Relaxed structures from a DFT study of a vacancy of Be next to a vacancy of Be in BeO (P63mc)

They can include metastable forms and reference structures, such as a clean host or a free molecule. Learned potentials proposed many of the starting structures, and made any amorphous part.

A periodic cell (Be148O150, charge -1, net moment 3 μB), relaxed in r2SCAN:
298
Lattice="13.4541 0 0 -6.727 11.6516 0 0 0 13.1118" pbc="T T T"
Be 10.776 1.536 0.001
Be 5.38 1.554 0
Be 8.075 1.55 0.001
Be 1.343 3.885 0
Be 6.725 3.877 0.002
Be 9.415 3.884 0.001
Be -2.693 6.215 -0.001
Be 5.371 6.22 0.002
Be 8.062 6.211 0
Be -1.348 8.547 0.001
Be 1.367 8.542 0.001
Be -4.039 8.554 0
Be 6.671 8.576 0.018
Be -5.392 10.881 0.002
Be -2.686 10.879 0.002
Be 0.004 10.874 0.001
Be 2.687 10.877 0.019
O 0.001 1.558 1.655
O 2.691 1.554 1.653
O 5.381 1.554 1.653
O 8.07 1.555 1.654
O 10.757 1.561 1.658
O -1.348 3.886 1.652
O 1.345 3.884 1.655
O 4.035 3.883 1.653
O 6.725 3.881 1.654
O 9.413 3.887 1.654
O -2.694 6.216 1.652
O -0.003 6.215 1.652
O 2.687 6.21 1.655
O 5.38 6.209 1.656
O 8.068 6.214 1.652
O -4.039 8.548 1.652
O -1.351 8.547 1.654
O 1.335 8.546 1.658
O 6.722 8.547 1.659
O -5.378 10.879 1.656
O -2.689 10.878 1.654
O -0.003 10.876 1.654
O 2.68 10.881 1.657
O 4.023 8.538 1.823
O 5.38 10.888 1.822
Be 4.041 10.095 2.125
Be 1.338 0.777 2.182
Be 4.033 0.778 2.185
Be 6.727 0.776 2.185
Be 9.423 0.777 2.186
Be 12.107 0.78 2.173
Be -0.001 3.105 2.181
Be 2.689 3.108 2.183
Be 5.379 3.108 2.185
Be 8.071 3.107 2.186
Be 10.761 3.106 2.183
Be -1.346 5.437 2.182
Be 1.347 5.439 2.181
Be 4.032 5.444 2.182
Be 6.721 5.439 2.183
Be 9.413 5.44 2.184
Be -2.695 7.77 2.184
Be -0.001 7.769 2.183
Be 2.687 7.767 2.173
Be 5.372 7.772 2.173
Be 8.062 7.773 2.18
Be -4.041 10.102 2.183
Be -1.346 10.099 2.186
Be 1.348 10.094 2.186
Be 6.718 10.104 2.173
O 1.346 0.779 3.84
O 4.036 0.778 3.838
O 6.726 0.777 3.838
O 9.416 0.779 3.841
O 0 3.111 3.838
O 2.69 3.107 3.838
O 5.381 3.106 3.838
O 8.072 3.107 3.838
O 10.76 3.112 3.839
O -1.348 5.438 3.837
O 1.342 5.435 3.838
O 4.034 5.436 3.84
O 6.728 5.433 3.838
O 9.417 5.438 3.837
O -2.692 7.768 3.837
O -0.006 7.767 3.839
O 8.075 7.766 3.837
O -4.033 10.099 3.838
O -1.346 10.098 3.838
O 1.342 10.098 3.841
O 12.109 0.795 3.858
O 2.674 7.758 3.857
O 5.392 7.758 3.856
O 4.034 10.099 3.866
O 6.74 10.093 3.856
Be 0 1.558 4.373
Be 2.689 1.554 4.37
Be 5.381 1.554 4.371
Be 8.073 1.553 4.371
Be 10.763 1.557 4.373
Be -1.346 3.885 4.369
Be 1.343 3.885 4.369
Be 4.034 3.885 4.37
Be 6.727 3.883 4.37
Be 9.417 3.885 4.37
Be -2.692 6.215 4.37
Be -0.001 6.214 4.369
Be 2.687 6.212 4.373
Be 5.382 6.212 4.372
Be 8.071 6.215 4.369
Be -4.038 8.545 4.369
Be -1.347 8.544 4.37
Be 1.342 8.542 4.373
Be 4.034 8.538 4.358
Be 6.729 8.543 4.373
Be -5.38 10.875 4.372
Be -2.691 10.875 4.37
Be 0 10.874 4.371
Be 2.688 10.876 4.369
Be 5.386 10.879 4.358
O 0.002 1.556 6.025
O 2.693 1.554 6.021
O 5.382 1.553 6.022
O 8.071 1.554 6.022
O 10.761 1.556 6.026
O -1.346 3.885 6.022
O 1.345 3.884 6.022
O 4.036 3.882 6.021
O 6.727 3.882 6.022
O 9.417 3.885 6.022
O -2.691 6.214 6.022
O -0.002 6.214 6.022
O 2.689 6.21 6.025
O 5.382 6.209 6.024
O 8.073 6.213 6.021
O -4.035 8.544 6.021
O -1.347 8.545 6.022
O 1.342 8.545 6.026
O 4.035 8.542 6.023
O 6.729 8.543 6.027
O -5.378 10.877 6.024
O -2.689 10.875 6.022
O -0.001 10.875 6.022
O 2.69 10.875 6.023
O 5.383 10.876 6.023
Be 1.346 0.778 6.557
Be 4.036 0.777 6.557
Be 6.727 0.776 6.557
Be 9.418 0.776 6.557
Be 12.109 0.776 6.557
Be 0 3.108 6.558
Be 2.69 3.107 6.557
Be 5.381 3.107 6.557
Be 8.072 3.106 6.557
Be 10.763 3.108 6.558
Be -1.346 5.437 6.558
Be 1.345 5.437 6.558
Be 4.035 5.436 6.557
Be 6.727 5.436 6.556
Be 9.417 5.438 6.557
Be -2.692 7.768 6.557
Be -0.001 7.767 6.558
Be 2.692 7.767 6.557
Be 5.38 7.767 6.555
Be 8.072 7.767 6.556
Be -4.036 10.098 6.556
Be -1.345 10.098 6.557
Be 1.346 10.097 6.557
Be 4.04 10.096 6.555
Be 6.727 10.099 6.555
O 1.348 0.779 8.203
O 4.037 0.777 8.206
O 6.727 0.776 8.207
O 9.417 0.776 8.203
O 12.109 0.777 8.206
O -0.001 3.109 8.206
O 2.691 3.107 8.206
O 5.382 3.106 8.206
O 8.073 3.106 8.206
O 10.763 3.109 8.206
O -1.346 5.437 8.208
O 1.343 5.437 8.206
O 4.035 5.434 8.203
O 6.729 5.434 8.204
O 9.418 5.437 8.207
O -2.69 7.767 8.207
O -0.002 7.767 8.206
O 2.691 7.767 8.206
O 5.381 7.765 8.202
O 8.075 7.766 8.203
O -4.033 10.097 8.204
O -1.344 10.098 8.206
O 1.345 10.099 8.203
O 4.038 10.096 8.206
O 6.729 10.1 8.202
Be 0 1.553 8.745
Be 2.69 1.554 8.744
Be 5.382 1.553 8.743
Be 8.075 1.551 8.744
Be 10.764 1.552 8.745
Be -1.345 3.882 8.746
Be 1.344 3.884 8.746
Be 4.035 3.884 8.744
Be 6.728 3.883 8.743
Be 9.419 3.883 8.744
Be -2.691 6.214 8.744
Be 0.001 6.214 8.746
Be 2.691 6.214 8.745
Be 5.381 6.212 8.741
Be 8.071 6.214 8.743
Be -4.037 8.545 8.743
Be -1.345 8.544 8.744
Be 1.347 8.544 8.745
Be 4.038 8.542 8.75
Be 6.726 8.545 8.738
Be -5.381 10.876 8.741
Be -2.69 10.874 8.743
Be 0.003 10.873 8.744
Be 2.694 10.873 8.742
Be 5.384 10.874 8.75
O 0.007 1.555 10.382
O 2.694 1.554 10.391
O 5.383 1.552 10.392
O 8.072 1.552 10.392
O 10.755 1.555 10.382
O -1.346 3.883 10.393
O 1.346 3.883 10.391
O 4.037 3.88 10.391
O 6.728 3.879 10.39
O 9.416 3.884 10.391
O -2.692 6.214 10.392
O 0 6.215 10.393
O 2.693 6.207 10.382
O 5.381 6.201 10.377
O 8.071 6.212 10.39
O -4.035 8.546 10.39
O -1.347 8.546 10.391
O 4.041 8.54 10.395
O 6.732 8.541 10.369
O 1.34 8.55 10.382
O -5.371 10.881 10.377
O -2.687 10.876 10.39
O 0.001 10.876 10.392
O 2.692 10.874 10.381
O 5.388 10.873 10.395
Be 1.342 0.775 10.928
Be 4.036 0.777 10.928
Be 6.729 0.775 10.928
Be 9.425 0.77 10.928
Be 0.001 3.101 10.934
Be 2.69 3.107 10.928
Be 5.381 3.107 10.928
Be 8.073 3.104 10.928
Be 10.763 3.1 10.932
Be -1.344 5.436 10.93
Be 1.351 5.439 10.934
Be 4.036 5.441 10.928
Be 6.723 5.437 10.928
Be 9.415 5.438 10.928
Be -2.693 7.769 10.928
Be 0.005 7.771 10.932
Be 5.383 7.766 10.941
Be 8.064 7.772 10.927
Be -4.038 10.102 10.928
Be -1.343 10.098 10.928
Be 1.355 10.095 10.928
Be 4.059 10.085 10.928
Be 6.729 10.097 10.94
Be 12.109 0.768 10.957
Be 2.698 7.771 10.957
O 12.098 0.898 12.536
O 2.58 7.716 12.537
O 5.515 7.679 12.526
O 6.87 10.026 12.526
O 1.348 0.779 12.575
O 4.038 0.779 12.578
O 6.725 0.778 12.579
O 9.413 0.776 12.578
O 0.006 3.117 12.579
O 2.692 3.106 12.578
O 5.38 3.104 12.578
O 8.072 3.103 12.578
O 10.75 3.123 12.579
O -1.349 5.439 12.578
O 1.339 5.426 12.579
O 4.036 5.433 12.575
O 6.736 5.414 12.577
O 9.416 5.439 12.578
O -2.693 7.768 12.578
O -0.021 7.77 12.579
O 8.093 7.755 12.573
O -4.012 10.102 12.577
O -1.342 10.101 12.578
O 1.343 10.102 12.578
O 3.998 10.12 12.551
Be -0.022 1.53 13.109
Be 2.684 1.554 13.11
Be -1.345 3.879 13.108
Be 4.033 3.889 13.11
Be 0.004 6.216 13.108
Be 2.7 6.245 13.109

A periodic cell (Be148O150, net moment 2 μB), relaxed in HSEsol:
298
Lattice="13.3585 0 0 -6.6792 11.5688 0 0 0 13.0094" pbc="T T T"
Be 10.692 1.562 0.005
Be 3.966 3.773 0.031
Be 6.687 3.857 0.004
Be -0.098 6.103 0.01
Be -2.747 6.215 0.01
Be 5.373 6.224 0.043
Be 7.997 6.184 0.005
Be -4.016 8.495 0.002
Be 6.672 8.494 0.003
Be -5.323 10.778 0.001
Be -2.652 10.779 0
Be 0.011 10.785 0
Be 5.339 10.787 0.003
Be 0.048 1.345 0.081
O 2.687 1.528 1.648
O 5.353 1.536 1.639
O 8.021 1.543 1.638
O 10.692 1.549 1.639
O 0.008 1.55 1.63
O -1.342 3.867 1.625
O 6.688 3.859 1.642
O 9.352 3.861 1.634
O -2.691 6.179 1.649
O -0.012 6.158 1.631
O 5.349 6.177 1.649
O 8.007 6.176 1.641
O -4.013 8.489 1.642
O -1.334 8.474 1.634
O 1.335 8.475 1.639
O 4.016 8.491 1.641
O 6.679 8.492 1.642
O -5.34 10.803 1.64
O -2.664 10.785 1.641
O 0.004 10.792 1.64
O 2.675 10.798 1.638
O 5.349 10.809 1.639
O 4.023 3.84 1.651
O 2.686 6.156 1.747
O 1.349 3.848 1.865
Be 2.682 7.673 2.132
Be 1.367 0.765 2.186
Be 4.026 0.755 2.168
Be 6.687 0.763 2.167
Be 9.349 0.765 2.167
Be 12.005 0.763 2.181
Be 2.748 3.044 2.18
Be -0.06 3.069 2.173
Be 5.36 3.081 2.172
Be 8.017 3.084 2.169
Be 10.674 3.09 2.168
Be -1.346 5.414 2.179
Be 3.98 5.412 2.165
Be 6.674 5.401 2.178
Be 9.339 5.405 2.175
Be 1.373 5.484 2.153
Be -2.675 7.72 2.173
Be 0.009 7.712 2.158
Be 5.333 7.719 2.176
Be 8.01 7.718 2.173
Be -4.001 10.024 2.173
Be -1.326 10.016 2.166
Be 1.342 10.009 2.162
Be 4.003 10.017 2.167
Be 6.68 10.027 2.174
O 1.337 0.771 3.809
O 4.014 0.765 3.808
O 6.685 0.767 3.807
O 9.355 0.771 3.806
O 12.025 0.774 3.806
O -0.008 3.08 3.801
O 2.679 3.077 3.816
O 5.353 3.078 3.81
O 8.019 3.083 3.806
O 10.686 3.087 3.803
O -1.345 5.399 3.807
O 1.321 5.389 3.823
O 4.026 5.387 3.829
O 6.682 5.398 3.813
O 9.346 5.399 3.809
O -2.674 7.716 3.809
O 0 7.707 3.803
O 2.676 7.722 3.821
O 5.345 7.714 3.814
O 8.014 7.715 3.81
O -4.007 10.028 3.809
O -1.332 10.021 3.806
O 1.339 10.024 3.807
O 4.012 10.03 3.809
O 6.68 10.03 3.809
Be 0.001 1.533 4.343
Be 2.681 1.53 4.343
Be 5.352 1.537 4.338
Be 8.017 1.539 4.337
Be 10.684 1.542 4.339
Be -1.347 3.863 4.34
Be 1.338 3.858 4.347
Be 4.025 3.861 4.344
Be 6.683 3.855 4.339
Be 9.346 3.858 4.338
Be -2.68 6.175 4.337
Be -0.005 6.172 4.338
Be 2.683 6.174 4.314
Be 5.343 6.169 4.343
Be 8.011 6.172 4.34
Be -4.009 8.485 4.34
Be -1.331 8.481 4.336
Be 1.344 8.479 4.333
Be 4.002 8.483 4.338
Be 6.676 8.483 4.34
Be -5.342 10.793 4.343
Be -2.665 10.791 4.339
Be 0.006 10.792 4.335
Be 2.672 10.793 4.336
Be 5.341 10.794 4.341
O 0 1.541 5.973
O 2.674 1.534 5.972
O 5.347 1.538 5.975
O 8.017 1.541 5.975
O 10.688 1.542 5.975
O 1.336 3.85 5.973
O -1.339 3.856 5.97
O 4.013 3.852 5.978
O 6.682 3.855 5.976
O 9.349 3.856 5.973
O -2.677 6.172 5.972
O -0.005 6.169 5.973
O 2.671 6.167 5.971
O 5.344 6.171 5.983
O 8.012 6.172 5.976
O -4.01 8.486 5.976
O -1.336 8.482 5.974
O 1.334 8.481 5.978
O 4.007 8.485 5.982
O 6.679 8.487 5.977
O -5.344 10.799 5.978
O -2.669 10.793 5.975
O 0.002 10.794 5.975
O 2.673 10.797 5.976
O 5.344 10.801 5.978
Be 1.337 0.771 6.509
Be 4.014 0.765 6.506
Be 6.682 0.766 6.506
Be 9.351 0.767 6.506
Be 12.022 0.771 6.509
Be -0.003 3.084 6.499
Be 2.68 3.078 6.496
Be 5.348 3.08 6.505
Be 8.014 3.083 6.506
Be 10.682 3.084 6.502
Be -1.34 5.404 6.499
Be 1.338 5.403 6.495
Be 4.003 5.4 6.505
Be 6.677 5.399 6.506
Be 9.346 5.4 6.503
Be -2.673 7.716 6.503
Be 0 7.712 6.505
Be 2.671 7.707 6.506
Be 5.341 7.714 6.506
Be 8.012 7.715 6.506
Be -4.006 10.027 6.507
Be -1.332 10.022 6.506
Be 1.337 10.021 6.506
Be 4.006 10.025 6.509
Be 6.678 10.027 6.509
O 1.331 0.776 8.148
O 4.013 0.765 8.14
O 6.683 0.767 8.144
O 9.353 0.77 8.145
O -0.007 3.086 8.13
O 2.683 3.073 8.12
O 5.349 3.08 8.14
O 8.015 3.084 8.143
O 10.68 3.086 8.136
O -1.346 5.404 8.131
O 1.332 5.397 8.131
O 6.675 5.398 8.143
O 9.342 5.4 8.139
O -2.677 7.717 8.139
O -0.004 7.707 8.141
O 5.343 7.714 8.141
O 8.011 7.716 8.143
O -4.01 10.03 8.144
O -1.333 10.021 8.143
O 1.338 10.023 8.143
O 4.009 10.029 8.146
O 6.678 10.03 8.146
O 12.026 0.778 8.151
O 3.997 5.399 8.15
O 2.669 7.701 8.152
Be 1.354 3.847 8.63
Be 2.68 1.538 8.672
Be 5.348 1.538 8.674
Be 8.016 1.54 8.674
Be 10.684 1.545 8.672
Be 0.001 1.555 8.676
Be 4.011 3.848 8.664
Be -1.347 3.866 8.65
Be 6.678 3.855 8.673
Be 9.345 3.859 8.67
Be -2.684 6.177 8.663
Be -0.005 6.165 8.666
Be 2.654 6.163 8.691
Be 5.338 6.173 8.664
Be 8.007 6.174 8.67
Be -4.012 8.487 8.671
Be -1.335 8.479 8.675
Be 1.334 8.478 8.679
Be 4.004 8.481 8.678
Be 6.674 8.486 8.674
Be -5.345 10.801 8.675
Be -2.667 10.793 8.674
Be 0.004 10.792 8.676
Be 2.671 10.793 8.678
Be 5.341 10.8 8.678
O 1.368 3.826 10.233
O 2.682 1.522 10.3
O 5.35 1.538 10.312
O 8.019 1.543 10.312
O 0.004 1.587 10.345
O 10.691 1.55 10.314
O -1.353 3.878 10.28
O 4.02 3.85 10.291
O 6.682 3.859 10.311
O 9.348 3.862 10.311
O -0.014 6.146 10.305
O -2.7 6.184 10.296
O 5.331 6.174 10.301
O 8 6.177 10.308
O -4.017 8.491 10.308
O -1.336 8.471 10.314
O 1.323 8.475 10.302
O 4.011 8.484 10.301
O 6.674 8.492 10.313
O -5.347 10.808 10.314
O -2.665 10.787 10.31
O 0.002 10.793 10.311
O 2.672 10.797 10.314
O 5.348 10.816 10.318
O 2.629 6.131 10.367
Be 1.348 0.786 10.833
Be 4.016 0.761 10.846
Be 6.684 0.764 10.842
Be 9.353 0.768 10.843
Be 12.03 0.791 10.835
Be 5.346 3.081 10.841
Be 8.015 3.085 10.84
Be 10.688 3.096 10.826
Be 0.027 3.168 10.761
Be 1.29 5.299 10.828
Be -1.378 5.422 10.827
Be 3.987 5.391 10.779
Be 6.667 5.402 10.834
Be 9.331 5.408 10.836
Be -2.683 7.722 10.838
Be 0.009 7.69 10.841
Be 5.332 7.719 10.841
Be 8.006 7.721 10.84
Be -4.006 10.031 10.836
Be -1.327 10.015 10.841
Be 4.006 10.022 10.846
Be 6.678 10.034 10.84
Be 2.693 3.063 10.88
Be 2.663 7.708 10.894
Be 1.337 10.011 10.851
O 2.789 2.995 12.445
O 0.095 3.609 12.376
O 0.872 4.853 12.439
O 4.175 5.299 12.427
O 2.685 7.811 12.438
O 4.035 0.732 12.482
O 1.348 0.769 12.482
O 6.692 0.767 12.48
O 9.368 0.781 12.482
O 12.059 0.818 12.488
O 5.375 3.085 12.481
O 8.027 3.087 12.48
O 10.718 3.103 12.473
O 6.667 5.405 12.479
O 9.311 5.409 12.478
O -1.474 5.47 12.474
O 0.016 7.64 12.476
O -2.694 7.736 12.479
O 5.349 7.721 12.48
O 8.007 7.722 12.482
O -4.005 10.028 12.478
O -1.32 10.002 12.479
O 1.331 10.029 12.482
O 6.685 10.04 12.484
O 4.026 10.055 12.479
Be 5.353 1.529 13.006
Be 8.022 1.54 13.008
Be 2.706 1.559 12.999
Be 9.346 3.868 13.005
Be -1.389 3.978 13.006
Be 1.378 8.43 13.003
Be -1.32 8.46 13.004
Be 3.972 8.465 13.003
Be 2.672 10.789 13.004

A periodic cell (Be148O150, charge -1, net moment 3 μB), relaxed in HSEsol:
298
Lattice="13.3585 0 0 -6.6792 11.5688 0 0 0 13.0094" pbc="T T T"
Be 5.344 1.545 0
Be 2.668 1.553 0
Be 6.624 8.413 0.032
Be -4.006 8.486 0.005
Be -1.341 8.485 0
Be -2.666 10.807 0.003
Be 2.663 10.802 0.006
Be -5.308 10.851 0.04
O 0.007 1.548 1.64
O 2.673 1.544 1.641
O 5.343 1.542 1.64
O 8.014 1.542 1.639
O 10.686 1.542 1.64
O 6.68 3.848 1.642
O -1.337 3.857 1.638
O 1.337 3.855 1.642
O 4.008 3.854 1.641
O 9.349 3.856 1.641
O -2.673 6.171 1.64
O -0.003 6.171 1.64
O 2.667 6.162 1.644
O 5.347 6.157 1.648
O 8.016 6.168 1.641
O -4.004 8.487 1.645
O -1.343 8.487 1.643
O 1.32 8.485 1.647
O -5.333 10.803 1.648
O -2.671 10.8 1.641
O -0.003 10.798 1.64
O 2.665 10.803 1.641
O 6.688 8.475 1.654
O 4.002 8.477 1.835
O 5.368 10.797 1.777
Be 12.033 0.738 2.14
Be 4.047 10.112 2.133
Be 1.326 0.778 2.172
Be 4.006 0.774 2.169
Be 6.681 0.771 2.166
Be 9.36 0.776 2.162
Be -0.002 3.077 2.162
Be 2.67 3.086 2.166
Be 5.342 3.084 2.167
Be 8.018 3.081 2.167
Be 10.69 3.074 2.16
Be -1.337 5.395 2.164
Be 1.332 5.391 2.162
Be 4.006 5.397 2.163
Be 6.681 5.389 2.164
Be 9.351 5.396 2.166
Be -2.673 7.712 2.17
Be -0.01 7.713 2.165
Be 2.607 7.678 2.157
Be 5.4 7.675 2.166
Be 8.022 7.713 2.171
Be -4.008 10.029 2.175
Be -1.336 10.028 2.169
Be 1.339 10.027 2.166
Be 6.654 10.042 2.171
O 1.337 0.772 3.813
O 4.008 0.772 3.809
O 6.678 0.771 3.807
O 9.351 0.77 3.808
O 12.024 0.788 3.828
O 0.001 3.089 3.808
O 2.672 3.085 3.808
O 5.343 3.084 3.808
O 8.015 3.083 3.808
O 10.685 3.088 3.807
O -1.337 5.399 3.807
O 1.333 5.398 3.808
O 4.006 5.396 3.809
O 6.681 5.395 3.809
O 9.351 5.398 3.808
O -2.672 7.711 3.81
O -0.005 7.712 3.809
O 2.664 7.706 3.806
O 5.346 7.707 3.811
O 8.021 7.707 3.812
O -4.001 10.026 3.813
O -1.337 10.027 3.809
O 1.33 10.026 3.809
O 3.993 10.014 3.82
O 6.702 10.014 3.836
Be -0.005 1.544 4.337
Be 2.67 1.543 4.337
Be 5.344 1.542 4.336
Be 8.018 1.541 4.334
Be 10.692 1.542 4.334
Be -1.337 3.854 4.333
Be 1.333 3.855 4.335
Be 4.006 3.854 4.336
Be 6.681 3.853 4.337
Be 9.353 3.854 4.334
Be -2.672 6.168 4.336
Be -0.002 6.168 4.336
Be 2.67 6.162 4.337
Be 5.343 6.161 4.338
Be 8.017 6.166 4.338
Be -4.006 8.483 4.339
Be -1.337 8.483 4.338
Be 1.329 8.487 4.336
Be 4.004 8.484 4.343
Be 6.688 8.486 4.344
Be -5.341 10.797 4.342
Be -2.67 10.798 4.338
Be -0.001 10.798 4.336
Be 2.668 10.796 4.335
Be 5.351 10.801 4.307
O 0.003 1.546 5.978
O 2.674 1.544 5.975
O 5.343 1.543 5.975
O 8.013 1.543 5.973
O 10.683 1.545 5.976
O -1.337 3.858 5.974
O 1.336 3.858 5.975
O 4.007 3.856 5.975
O 6.679 3.855 5.975
O 9.35 3.857 5.975
O -2.672 6.17 5.976
O -0.001 6.17 5.975
O 2.67 6.169 5.974
O 5.343 6.167 5.974
O 8.015 6.168 5.976
O -4.007 8.483 5.977
O -1.337 8.484 5.976
O 1.334 8.483 5.973
O 4.006 8.478 5.976
O 6.679 8.478 5.981
O -5.339 10.799 5.981
O -2.67 10.799 5.977
O -0.002 10.798 5.974
O 2.669 10.797 5.975
O 5.342 10.796 5.97
Be 1.336 0.774 6.504
Be 4.007 0.773 6.506
Be 6.679 0.772 6.505
Be 9.351 0.772 6.503
Be 12.022 0.77 6.498
Be -0.001 3.086 6.506
Be 2.671 3.086 6.506
Be 5.343 3.085 6.506
Be 8.015 3.084 6.505
Be 10.687 3.085 6.505
Be -1.336 5.398 6.507
Be 1.335 5.399 6.508
Be 4.006 5.398 6.508
Be 6.679 5.398 6.508
Be 9.35 5.397 6.507
Be -2.672 7.712 6.507
Be 0 7.712 6.507
Be 2.671 7.712 6.511
Be 5.341 7.71 6.51
Be 8.015 7.71 6.507
Be -4.007 10.027 6.506
Be -1.336 10.027 6.507
Be 1.336 10.026 6.505
Be 4.009 10.026 6.502
Be 6.675 10.028 6.499
O 1.339 0.774 8.138
O 4.008 0.772 8.143
O 6.678 0.772 8.142
O 9.347 0.773 8.135
O 12.022 0.772 8.136
O -0.001 3.089 8.14
O 2.671 3.086 8.142
O 5.343 3.085 8.142
O 8.014 3.085 8.142
O 10.686 3.089 8.14
O -1.337 5.4 8.144
O 1.334 5.401 8.142
O 4.006 5.398 8.14
O 6.679 5.398 8.142
O 9.35 5.4 8.144
O -2.673 7.713 8.144
O -0.002 7.713 8.142
O 2.67 7.713 8.142
O 5.34 7.71 8.14
O 8.016 7.711 8.141
O -4.005 10.026 8.142
O -1.337 10.027 8.143
O 1.332 10.026 8.137
O 4.006 10.025 8.139
O 6.678 10.028 8.138
Be -0.002 1.545 8.673
Be 2.67 1.545 8.675
Be 5.344 1.544 8.675
Be 8.016 1.542 8.674
Be 10.685 1.543 8.673
Be -1.337 3.856 8.677
Be 1.334 3.859 8.677
Be 4.006 3.859 8.677
Be 6.679 3.857 8.676
Be 9.351 3.856 8.676
Be -2.672 6.17 8.676
Be 0.001 6.171 8.679
Be 2.671 6.174 8.685
Be 5.341 6.171 8.683
Be 8.012 6.17 8.678
Be -4.009 8.483 8.675
Be -1.335 8.484 8.676
Be 1.337 8.484 8.682
Be 4.006 8.481 8.692
Be 6.674 8.48 8.67
Be -5.343 10.802 8.661
Be -2.671 10.799 8.674
Be 0.001 10.797 8.675
Be 2.67 10.798 8.669
Be 5.337 10.802 8.669
O 0.01 1.548 10.294
O 2.673 1.544 10.31
O 5.342 1.543 10.311
O 8.012 1.543 10.309
O 10.676 1.547 10.294
O -1.337 3.857 10.311
O 1.337 3.858 10.309
O 4.007 3.854 10.31
O 6.679 3.853 10.31
O 9.348 3.859 10.31
O -2.674 6.172 10.312
O -0.002 6.172 10.312
O 2.672 6.167 10.308
O 5.342 6.161 10.304
O 8.013 6.172 10.313
O -4.009 8.488 10.311
O -1.341 8.487 10.31
O 1.328 8.491 10.305
O 4.008 8.483 10.317
O 6.683 8.488 10.293
O -5.341 10.803 10.297
O -2.673 10.8 10.311
O -0.004 10.8 10.31
O 2.665 10.801 10.291
O 5.344 10.798 10.306
Be 1.329 0.779 10.839
Be 4.006 0.775 10.842
Be 6.68 0.772 10.842
Be 9.356 0.767 10.839
Be 0 3.082 10.848
Be 2.67 3.09 10.842
Be 5.342 3.087 10.843
Be 8.015 3.084 10.842
Be 10.686 3.078 10.848
Be -1.335 5.398 10.845
Be 4.006 5.406 10.847
Be 9.348 5.399 10.844
Be -2.674 7.715 10.843
Be 0.004 7.717 10.849
Be 8.006 7.716 10.844
Be -4.01 10.03 10.835
Be -1.336 10.027 10.841
Be 1.341 10.025 10.841
Be 4.013 10.016 10.834
Be 6.665 10.03 10.769
Be 12.021 0.779 10.876
Be 1.341 5.404 10.851
Be 6.671 5.4 10.85
Be 2.679 7.722 10.901
Be 5.333 7.712 10.906
O 12.024 0.873 12.426
O 6.846 9.936 12.418
O 3.959 10.052 12.439
O 1.341 0.777 12.477
O 4.007 0.774 12.481
O 6.676 0.773 12.48
O 9.347 0.77 12.475
O 0.009 3.099 12.479
O 2.674 3.086 12.479
O 5.342 3.081 12.48
O 8.016 3.078 12.479
O 10.675 3.1 12.479
O -1.341 5.402 12.48
O 1.327 5.388 12.482
O 4.005 5.393 12.479
O 6.694 5.368 12.483
O 9.35 5.403 12.481
O 5.452 7.633 12.46
O -2.677 7.717 12.481
O -0.031 7.717 12.482
O 2.566 7.676 12.466
O 8.038 7.722 12.482
O -4.009 10.034 12.48
O -1.343 10.031 12.48
O 1.325 10.033 12.479
Be -0.039 1.523 13
Be 8.023 1.539 13.007
Be 10.721 1.512 12.999
Be -1.337 3.85 13.002
Be 6.682 3.848 13.008
Be 1.332 3.86 13.008
Be 4.006 3.866 13.006
Be 9.352 3.853 13.008
Be -2.673 6.17 13.008
Be 0.002 6.173 13.002
Be 2.678 6.212 12.994
Be 5.338 6.19 12.994
Be 8.008 6.164 13.006
Be 1.35 8.474 12.997
Be 0.001 10.798 13.008
